{"formula": "aqueous [Sn(C6H5O7)(OH)2(H2O)]⁻ ion", "case": "octahedral, singlet, ligand bound by 1 alcohol O and 2 carboxyl O, protonated at carboxyl O; ligand, in any protonation state: citrate", "xc": "B3LYP-D4/C-PCM with 12 explicit outer waters", "mean interatomic distance from Sn to the ligand's alcoholic O [Å]": 2.074, "mean length of the Sn–O bonds to the ligand's carboxyl donors [Å]": 2.134, "d_avg(Sn–OH) [Å]": 2.022, "average Sn–OH₂ bond length [Å]": 2.126, "number of hydrogen bonds donated to outer-sphere water molecules": 3, "number of H-bonds accepted from outer-shell waters": 8}